Calculated properties

r²SCAN predicts that MgHfN2 (space group R-3m) has a volume per atom of 11.2 Å³/atom.
r²SCAN predicts that MgRuSi (space group P4/nmm, #129) has a magnetic moment of 0.00 Bohr magnetons per atom.
r2SCAN+rVV10 predicts that RbAu (space group F-43m, #216) has a density of 4.14 g/cc, a decomposition energy ΔEd (compound minus competing phases) of 313 meV atom⁻¹ and a cohesive energy Ec of 2.27 eV per atom. When RbAu (CsCl type, Pm-3m) is measured, the density is 6.78 g/cm³.
HSE predicts that LiScSiO4 (space group Pnma, #62) has a theoretical minimum direct band gap of 6.65 eV.
r²SCAN predicts that Nb3Re (space group Fm-3m, #225) has a volume per atom of 16.9 Å³/atom.
r²SCAN gives Li2CaMgAl2N4 (space group P1, #1) an electronic part of the relative permittivity at the r²SCAN level of 4.64.
r2SCAN+U predicts that Li2Ni2Mo3O12 (space group C2/c, #15) has a ΔHf of -1.91 eV per atom.
r²SCAN predicts that GeSi2N4 (space group Pm, #6) has a ΔHf of -0.88 eV per atom.
r²SCAN gives ScPt3 (space group P63/mmc, #194) a bulk modulus K of 216 GPa.
r2SCAN+rVV10 predicts that Mo2CCl2 (space group P-3m1, #164) has a vacuum-level shift from one side of a freestanding layer to the other of 0.00 eV.
r²SCAN predicts that LaLuTiO5 (space group Pnma) has a direction-averaged CLTE at room temperature (full QHA with r2SCAN) of 8.7 10⁻⁶/K and a fraction of the positive contribution to thermal expansion canceled by modes with negative Grüneisen parameters at room temperature (r2SCAN) of 1 %.
rev-vdW-DF2 predicts that Lu2S3 (space group R-3m, #166) has a ΔHf of -2.03 eV per atom.